formula  space group  system  method  remark  result  measured
cubic BaPbO₃  Pm-3m, cubic  -  r2SCAN  -  bulk over shear modulus 1.69; longitudinal sound speed 5.12 km/s; transverse sound speed 2.95 km/s; mean sound speed 3.27 km/s; Debye temperature 388 K; minimum lattice thermal conductivity 0.97 W/(m K)  BaPbO3 (phase not stated): Debye temperature = 166 K (oxygen-deficient, n-type)
LaNiGe₂Si  I4mm, tetragonal  -  r2SCAN  -  volume 18.1 Å³/atom  -
Hf₂Cr₄Zn₃C₃  C2/c, monoclinic  -  r2SCAN  -  energy of formation -0.34 eV/atom  -
C₂H₃CuN₄  P2₁/c, monoclinic  -  r²SCAN+rVV10  -  energy of formation -0.03 eV/atom  -
Cs3NaCr2O8  P-3m1  -  r²SCAN shifted to the HSE06 gap  -  onset of direct absorption at 1 per μm 4.49 eV; computed onset above band gap 0.00 eV; onset of direct absorption at 10 per μm 4.63 eV; direct absorption at 589 nm 0.00 per μm; efficiency of an ideal solar cell 0.5 μm thick by direct absorption 0.0 %  -
Ba₃V₂Se₃S₄  P6₃, hexagonal  -  r²SCAN+rVV10  -  energy above hull 0.0 meV/atom; cohesive energy 4.84 eV/atom; density 4.48 g/cm³  -
FrAuNpTe₃  Cmcm, orthorhombic  237Np Mössbauer spectrum  r²SCAN+rVV10  -  isomer shift against NpAl2 (Np) 9 mm/s  -
Sr₂CaPd₄Sb₃  P-4m2, tetragonal  -  r2SCAN  metallic, and in good metals electrons carry most of the heat  bulk over shear modulus 3.68; longitudinal sound speed 3.75 km/s; transverse sound speed 1.67 km/s; mean sound speed 1.89 km/s; Debye temperature 195 K; minimum lattice thermal conductivity 0.48 W/(m K)  -
CaLaAgGa  F-43m  -  r2SCAN  -  reflectance (450 nm) 59 %; reflectance (550 nm) 62 %; reflectance (633 nm) 55 %; reflectance (650 nm) 54 %  -
BaRhAl₂  Cmcm, orthorhombic  -  r2SCAN  -  reflectance (450 nm) 39 %; reflectance (550 nm) 45 %; reflectance (633 nm) 53 %; reflectance (650 nm) 55 %  -
KTh₂V₃O₁₂  C2/c, monoclinic  -  r2SCAN  -  field gradient Vzz (K) -2.00 ×10²¹ V/m²; field gradient's asymmetry (K) 0.46; quadrupole coupling size (K) 2.91 MHz; highest NQR line (K) 1.51 MHz; field gradient Vzz (Th) 38.5 ×10²¹ V/m²; field gradient's asymmetry (Th) 0.51  -
NaPb₂AlF₈  P-1, triclinic  -  r²SCAN with spin–orbit coupling  -  valence spin splitting 0.00 meV; valence spin splitting coefficient α 0.00 eV Å; conduction spin splitting 0.00 meV; conduction spin splitting coefficient α 0.00 eV Å  -
Y₃Ru₂Sn  P4/mmm, tetragonal  -  r2SCAN  -  states at Fermi level with spin-orbit coupling 0.40 per eV per atom  -
SrMgCuSn₂  I-4m2, tetragonal  -  r2SCAN  -  absorption of a small sphere in water (400 to 700 nm) 14 μm²/μm³; absorption of a small sphere in water (700 to 1350 nm) 8.7 μm²/μm³  -
KMnGeF₅  C2/c, monoclinic  -  r²SCAN+U  -  distance to the next valence band of its spin 0.08 eV  -
Na3La9O3(BO3)8  P-62m  -  r2SCAN  -  mean Bader charge (Na) 0.89 e; mean Bader charge (La) 2.21 e; mean Bader charge (B) 2.40 e; mean Bader charge (O) -1.55 e  -
C26H14F4I2N6  P-1  -  r²SCAN+rVV10  -  energy of formation -0.06 eV/atom  -
colquiriite-type LiCaCrF₆  -  -  r²SCAN+U  -  electron mass (in the ab plane) 22 m_e; electron mass (along c) 28 m_e  -
MnSbSe₂Br  Pnma, orthorhombic  -  r²SCAN with spin–orbit coupling  -  magnetic anisotropy constant 0.10 MJ/m³; magnetic anisotropy energy 0.082 meV per magnetic atom  -
Li₂AgZnF₈  Cmmm, orthorhombic  -  r2SCAN  -  nearest neighbours (Zn–F) 1.89 Å; nearest neighbours (Ag–F) 1.93 Å; nearest neighbours (Li–F) 1.93 Å  -
Pt8Zn2Sb  C2/m  -  r2SCAN  -  electrons per atom (filled shells, Pt 5d) 9.1; band centre from the Fermi level (filled shells, Pt 5d) -3.25 eV; electrons per atom (filled shells, Zn 3d) 10; band centre from the Fermi level (filled shells, Zn 3d) -7.24 eV; electrons per atom (filled shells, Sb 5s) 1.6; band centre from the Fermi level (filled shells, Sb 5s) -10.60 eV  -
Ba3YSn2O9  P-3m1  -  r2SCAN  -  states at the Fermi level 0.39 per eV per atom  -
CsLiPuSe3  Cmcm  -  r²SCAN+rVV10  -  electron density of states mass 9.9 m_e; effective density of conduction states at 300 K 7.8e+20 per cm³; distance to the next conduction band of its spin 0.00 eV; hole mass 1.7 m_e; hole density of states mass 3.8 m_e; effective density of valence states at 300 K 1.9e+20 per cm³  -
TiV2S4  C2/m  -  r2SCAN  -  states at the Fermi level 0.20 per eV per atom  -